* (100)-oriented TiHfSr₂O₆ surface in I4/m, d_slab = 5.6 Å: PBE (remark: doubtful: it includes the strain energy of another functional's geometry) surface energy 1.0 J/m2
* (010)-oriented WCoP surface in Pnma, d_slab = 7.5 Å: PBE surface energy 2.5 J/m2
* (010)-oriented W₃V₂Ta surface in Cmmm, d_slab = 4.4 Å: PET-OMat-S (machine-learned potential) surface energy 2.7 J/m2
* BiSeI in Pnma, (010) surface, 6.3 Å film: PBE surface energy 0.3 J/m2
* beta-Ge3N4 in P63/m, (0001) surface, 6.2 Å film: PET-OMat-S (machine-learned potential) surface energy 1.9 J/m2
* (010)-oriented TiSi surface in Cmmm, d_slab = 6.3 Å: PBE surface energy 1.1 J/m2
* (11-20)-oriented Pb₂SeTe surface in R-3m, d_slab = 8.8 Å: BLYP surface energy 0.2 J/m2
* (110)-oriented Sn₂Ag surface in I4/mmm, d_slab = 4.6 Å: PBE surface energy 0.3 J/m2
* (11-20)-oriented Zn₄MgS₅ surface in R3m, d_slab = 5.8 Å: PBE surface energy 0.5 J/m2
* SrCd2As2 in P-3m1, (0001) surface, 7.3 Å film: PBE surface energy 0.4 J/m2
* (100)-oriented CuAgZr₄ surface in C2/m, d_slab = 11.4 Å: r²SCAN (remark: doubtful: it includes the strain energy of another functional's geometry) surface energy 2.3 J/m2
* InGaAlAs3 in P63mc, (10-10) surface, 7.1 Å film: r2SCAN+SOC (remark: doubtful: it includes the strain energy of another functional's geometry) surface energy 0.6 J/m2
* Ni2GeSi in Pmc21, (010) surface, 11.5 Å film: RPBE (remark: doubtful: it includes the strain energy of another functional's geometry) surface energy 1.8 J/m2
* (11-20)-oriented YSeH surface in P-6m2, d_slab = 7.6 Å: LAK (remark: doubtful: it includes the strain energy of another functional's geometry) surface energy 1.0 J/m2
* (001)-oriented rocksalt TiC surface, d_slab = 12.9 Å: PBEsol surface energy 1.9 J/m2 [observed: TiC (Fm-3m): mean surface energy = 1.19 J/m² (face)]
* purple plague (Al₂Au) in Fm-3m, (111) facet, d_slab = 13.9 Å: WC (remark: doubtful: it includes the strain energy of another functional's geometry) surface energy 1.2 J/m2
* ZrTiSi4 in F222, (110) surface, 8.6 Å film: PBE surface energy 2.0 J/m2
* (10-10)-oriented NiAs-type BiNi surface, d_slab = 3.6 Å: MACE-MPA-0 (machine-learned potential) surface energy 0.7 J/m2
* (110)-oriented CaC2-type GdC₂ surface, d_slab = 10.4 Å: PBEsol (remark: not the ground state) surface energy 0.7 J/m2
* (10-10)-oriented hcp Ir surface, d_slab = 11.8 Å: PBEsol surface energy 2.7 J/m2
* (100)-oriented CdMgF₄ surface in Cmmm, d_slab = 13.9 Å: PBEsol surface energy 0.6 J/m2
* Ni2AlAs in Pmc21, (010) surface, 5.7 Å film: optB88-vdW (remark: doubtful: it includes the strain energy of another functional's geometry) surface energy 1.0 J/m2
* (001)-oriented Ag₂Sc surface in I4/mmm, d_slab = 4.5 Å: PBEsol (remark: doubtful: it includes the strain energy of another functional's geometry) surface energy 1.4 J/m2
* NbWMoC3 in Amm2, (010) surface, 5.9 Å film: PBE surface energy 3.0 J/m2